First-principles data

vdW-DF-C09 run on double perovskite Ba2IrLuO6 finished: density of states within about 0.4 eV of the Fermi level = 0.528 states/eV per atom, spin polarisation near the Fermi level = -10.34 %, largest spin moment on one atom = 0.611 μB